DFT results

Q: What does r2SCAN+rVV10 shifted to the HSE06 gap give for C19H25NO8 in P1?
A: The direct absorption edge (α = 1 μm⁻¹) is 4.35 eV, the calculated absorption onset relative to the band gap is 0.01 eV, the direct absorption edge (α = 10 μm⁻¹) is 4.78 eV, the α_dir(589 nm) is 0.00 per μm and the ideal solar cell efficiency for a 0.5 μm thick absorber with direct absorption only is 0.0 %.